Computed values

Calculations on an O atom (bonded to 1 In and 2 Ga at 1.84 to 2.18 Å) (the lower in coupling of 2 such) in amorphous oxide of In and Ga in the atomic ratio 1:1 (pristine, quenched model 7) with LAK on r²SCAN geometries (remark: such values missed their lab check; a learned potential made the glass) yield a ¹⁷O quadrupole coupling constant (C_Q) of 4.39 MHz.
With r2SCAN, we obtain for a Zn atom (bonded to 5 O; 3.70 Å from the defect) at interstitial H (charge -1; as H on metal; nearest metals Zn at 1.6 Å, In at 2.2 Å, Zn at 2.6 Å, Ga at 2.7 Å and Ga at 3.1 Å) in amorphous 1:3:6 indium-gallium-zinc oxide (remark: such values missed their lab check; a learned potential made the glass; usually not the lowest form at this charge; includes a lasting rearrangement of the glass) a ⁶⁷Zn quadrupolar coupling constant C_Q of 12.7 MHz and an asymmetry parameter of the nuclear quadrupole interaction of 0.28.
Calculations on the Rh-H pair (Rh on Cu's site and interstitial H) in Cu in Fm-3m, No. 225 (1.73 Å pair in a 108-site cell, 4 host atoms common to both first shells, H–Cu coordination number 5) with r2SCAN yield a change in relaxation volume upon pair formation of 0.5 Å3, a maximum host-atom displacement of 0.08 angstrom, a net Bader charge of rhodium of -0.39 e, a shortest Rh-Cu interatomic distance of 2.55 angstrom, an off-center displacement of Rh of 0.03 angstrom and a net Bader charge of hydrogen of -0.22 e.
Calculations on the band of the bend of OH bonded to Si (the lower in wavenumber of 2 such; one mode per cell) at the reacting site after the step O-HfCl3* + NH3 → O-HfCl2(NH2)* + HCl (earlier: HfCl4 binds at O-H and loses Cl as HCl) on α-cristobalite SiO2(101) with 4.9 single silanols per nm² (1.6 nm² cell) with r²SCAN+rVV10 (remark: not checked against measurements; the product may have lower forms) yield an IR intensity per cell with the field normal to the surface of 110 km/mol.
Calculations on the etch step (*Ge)2(*GeF)GeF + MeOH(g) → (*Ge)2(*GeF)Ge(OCH3) + HF(g) (MeOH replacing F) on germanium (100) surface in the 2×1 reconstruction with one fluorine atom at each end of every dimer (computational cell spanning 1.28 nm² in the surface plane) with transition-state theory on HSE06-D3(BJ)//r²SCAN+rVV10 (remark: r2SCAN+rVV10 missed its lab check on barriers; the products lie above the transition state) yield a log10 of the forward rate per vacant site (s⁻¹) from the gas at a reactant partial pressure of 1 Torr and 25 °C of 3.8, a log10 of the forward rate per vacant site (s⁻¹) from the gas at a reactant partial pressure of 1 Torr and 250 °C of 2.7, a log10 of the forward rate per vacant site (s⁻¹) from the gas at a reactant partial pressure of 1 Torr and 600 °C of 2.3, a log10(k/s⁻¹) for barrier crossing from the adsorbed state at 25 °C of 5.0, a log10(k/s⁻¹) for barrier crossing from the adsorbed state at 250 °C of 8.0 and a log10(k/s⁻¹) for barrier crossing from the adsorbed state at 600 °C of 9.6.
With HSE06 on r²SCAN geometries, we obtain for an O atom (bonded to 3 In and 1 Ga; 3.84 Å from the defect) at an O vacancy holding two H (charge +2; as one H on metal and a hydroxyl; the missing O was bonded to 4 In; nearest metals In at 2.1 Å, In at 2.2 Å, In at 2.5 Å, In at 2.6 Å and Ga at 3.6 Å) in amorphous In-Ga oxide (In:Ga = 2:1) (remark: such values missed their lab check; a learned potential made the glass) a ¹⁷O quadrupole coupling constant (C_Q) of 2.48 MHz.
Calculations on a F dopant on a Se site in cristobalite-like GeSe2 in I-42d, No. 122 with r²SCAN+rVV10 yield a d_min(F–Ge), q = -3 of 1.78 angstrom and a magnitude of the F displacement from its lattice site for defect charge -3 of 1.13 angstrom.
Calculations on the reaction Si-H + HBr → Si-Br + H2 of one molecule with one Si-H bond in silicon-rich hydrogenated amorphous silicon nitride (SiN:H) with 13% H (modelled as Si52N56H16) (mean over 3 typical bonds) with rev-vdW-DF2 on r²SCAN+rVV10 geometries (remark: the same calculation in r2SCAN+rVV10 missed its lab check on reaction energies; the glass is a bond-switching model) yield a reaction energy (relative to the gas-phase molecule and pristine glass, by-product in the gas phase, negative if exothermic) of -0.43 eV.
With r²SCAN ΔSCF, we obtain for an added N atom (bonded to 1 Ta at 1.85 Å and 2 Hf at 2.14 to 2.19 Å; 2.1 Å into the amorphous HfO2 from the electrode's outer plane) at N on O's site (2.1 Å into the amorphous HfO2 from the electrode's outer plane) in a stack of TaN(001)/amorphous HfO2/TaN(001) with an excess of 4.8 O atoms nm⁻² (remark: atoms' shifts narrowly missed their lab check; one small model of the interface; the stack has a lower, rebuilt form; includes a wider rearrangement of the stack) a N 1s core-electron binding energy (CEBE) from the Fermi level, with one-line calibration to experiment of 396.26 eV and a N 1s XPS peak shift on the binding-energy scale, measured from the mean position inside the defect-free electrode of -1.76 eV.
Calculations on the reaction AlCpCl* → Al(Cp)* + Cl* on Al/Cu-terminated θ-CuAl2(101) with harmonic transition-state theory on rev-vdW-DF2 (remark: this method missed its lab check on barriers) yield a lg(k_fwd/s⁻¹) at 200 °C of 11.7, a lg(k_fwd/s⁻¹) at 300 °C of 11.8, a lg(k_fwd/s⁻¹) at 400 °C of 11.9 and a log10 of the site-normalized backward rate constant in s⁻¹ at unit coverages, 300 °C of 11.4.
Calculations on an O atom (bonded to 3 Ga; 3.32 Å from the defect) at an O vacancy (charge 0; the missing O was bonded to 2 Ga and 1 Zn; nearest metals Zn at 1.6 Å, Ga at 1.7 Å, Ga at 1.7 Å, Ga at 3.2 Å and Ga at 3.7 Å) in amorphous oxide of Ga and Zn in the atomic ratio 5:1 with r2SCAN (remark: such values missed their lab check; a learned potential made the glass) yield a ¹⁷O quadrupole coupling constant (C_Q) of 4.78 MHz and an asymmetry parameter of the nuclear quadrupole interaction of 0.54.
With harmonic transition-state theory on rev-vdW-DF2, we obtain for the reaction Al(N(CH3)2)2(dmap)* → Al(N(CH3)2)2* + dmap* on Al-terminated NiAl(100) (dmap: 1-dimethylamino-2-propoxide) (remark: this method missed its lab check on barriers) a lg(k_fwd/s⁻¹) at 200 °C of 8.8, a lg(k_fwd/s⁻¹) at 300 °C of 9.6, a lg(k_fwd/s⁻¹) at 400 °C of 10.1, a log10 of the site-normalized backward rate constant in s⁻¹ at unit coverages, 300 °C of 6.8 and a log10 of the reactive sticking probability at 300 °C of 0.0.